Simulation summary

We ran r2SCAN on Pb2TiSnO6 [Pmm2] (+5.4% shear strain between [010] and [001]) (remark: doubtful) and found that its hole effective mass (harmonic mean over directions) is 0.697 m0.

When NbVMoO8 [Cm] (+1% uniaxial strain along [001]) is calculated with r2SCAN, the hole effective mass (harmonic mean over directions) is 2.099 m0, the total energy per atom referenced to zero strain is 0.335 meV atom⁻¹ and the stress along the uniaxial loading direction (positive for tension) is 1.136 GPa.

Experiment gives unstrained GaP (F-43m) a hole mass of 0.6 m_e (single value). We ran revPBE on zinc-blende GaP [F-43m] (-1% biaxial strain in the (110) plane) and found that its hole effective mass (harmonic mean over directions) is 0.227 m0.

When PbSnI4 [R-3m, #166] is calculated with optB88-vdW, the hole effective mass (harmonic mean over directions) is 0.851 m0.

We ran PBE on ordered AlP0.5As0.5 [P-4m2, #115] and found that its hole effective mass (harmonic mean over directions) is 0.281 m0.

When a two-dimensional crystal of Bi5SbSeTe8 (under an in-plane biaxial strain of -1%) is calculated with PBEsol, the hole effective mass (harmonic mean over directions) is 0.596 m0, the total energy per atom referenced to zero strain is 1.544 meV atom⁻¹ and the mean in-plane stress (σxx + σyy)/2 (negative in compression) is -0.768 N/m.

When a two-dimensional crystal of ZrPI (under an in-plane biaxial strain of +3%) is calculated with PBEsol (remark: doubtful), the hole effective mass (harmonic mean over directions) is 0.372 m0.

We ran PBEsol on MgLaLuO4 [I4mm, #107] (P = 6 GPa) and found that its hole effective mass (harmonic mean over directions) is 2.354 m0.